La2Y3 (space group R-3m)
functional: vdW-DF2
lowest ω_opt(Γ) (< 0 if imaginary): 35.29 cm^-1

D019 Ir3W
functional: PBEsol
remark: doubtful
electronic DOS in a window of about ±0.2 eV centered on the Fermi energy: 0.507 states/eV per atom

ordered Mo0.5W0.5Pt3Cu2 (space group No. 139)
functional: SevenNet-0 (machine-learned potential)
speed of sound (shear waves, polycrystal): 1.830 km s⁻¹
Debye temperature derived from elastic moduli: 252.8 K

Ag3AsK3Sb (space group No. 160)
functional: vdW-DF3-opt2
alloy formation enthalpy from the R-3m parent compounds K3Ag3Sb2 and K3Ag3As2: 3.712 meV/atom

AuBaMg2 (001) (space group No. 63), film thickness 8.4 Å
functional: HSE06
electronic DOS in a window of about ±0.2 eV centered on the Fermi energy: 0.483 states/eV per atom

TiCoAl (space group I4mm), Nb substituting for Ti, 1 in 9
functional: TM
remark: doubtful: it includes the strain energy of another functional's geometry
substitution energy E_sub: 0.3 eV

Br4MgPb (space group No. 10), sheet, number of layers: 1
functional: r2SCAN+rVV10
hole eff. mass (directional harmonic avg.): 0.867 m_0

C3Nb5Ta (space group No. 146), V_Nb[0] (site 2 of 3), periodic cell with 36 atoms
functional: mTASK
electronic DOS in a window of about ±0.4 eV centered on the Fermi energy: 0.431 states/eV per atom

InPt5 (010) (space group No. 65), film thickness 6.0 Å
functional: HSE06
vacuum work function: 5.5 eV

tetragonal FeO6ReSr2 (100), film thickness 8.3 Å
functional: r2SCAN+rVV10
remark: doubtful: it includes the strain energy of another functional's geometry
surface energy σ: 1.5 J m-2

CoIn6 (space group No. 123)
functional: r2SCAN
lattice parameter a: 4.467 Å
unit cell dimension c: 8.104 Å

orthorhombic PdS2, sheet, number of layers: 1
functional: r2SCAN+rVV10
enthalpy of formation: -0.3 eV/atom

AsCaNNi (100) (space group No. 129), film thickness 7.3 Å
functional: r2SCAN
surface energy σ: 1.2 J m-2

ordered Zn0.25Cd0.75Te (space group No. 215)
functional: MACE-MPA-0 (machine-learned potential)
cell volume per atom: 35 Å³ per atom

La5Pd5Zn2 (space group No. 12), V_Zn[0], 36 atoms per supercell, pure elements as reference
functional: PBEsol
energy of formation: 0.8 eV

ScAlN2 (space group P4mm), neutral Al vacancy (site 1 of 3), 48-atom cell
functional: PBE0
remark: doubtful: the moment doesn't fit the electron count, so bands are partly filled on this k-mesh
calculated widest band gap in the vicinity of the Fermi level: 0.963 eV
calculated HOMO-LUMO gap: 0.000 eV
M_tot per cell: 0.750 Bohr magnetons
maximum site-projected spin moment: 0.162 Bohr magnetons

ordered Hf0.4Zr0.4Ti0.2Se2 (space group No. 156), V_Se[0] (site 10 of 10), periodic cell with 45 atoms
functional: r2SCAN+D3(BJ)
avg. 1NN radial relaxation around the defect (+ outward, − inward): 0.313 Å
largest atomic shift in the host crystal: 0.338 Å

IrNi5 (10-10) (space group No. 189), film thickness 7.5 Å
functional: PBEsol
vacuum work function: 4.8 eV

HfSTe (space group No. 10), sheet, number of layers: 1
functional: r2SCAN+rVV10
remark: doubtful
vacuum work function: 5.0 eV

Br3Ca3Sb (space group No. 221)
functional: r2SCAN
cell volume per atom: 33 Å³ per atom

CrHfP (10-10) (space group No. 189), film thickness 17.0 Å
functional: r2SCAN
calculated Eg: 0.0 eV

Hf3ZrC4 (space group P4/mmm), (110) surface, 6.9 Å film
functional: r2SCAN
vacuum work function: 3.8 eV

Cu2Zn3 (space group Fdd2)
functional: optB88-vdW
electronic DOS in a window of about ±0.2 eV centered on the Fermi energy: 0.234 states/eV per atom

LiLuS2 (space group I41/amd), (101) surface, 9.5 Å film
functional: N12
VBM depth below vacuum: 5.7 eV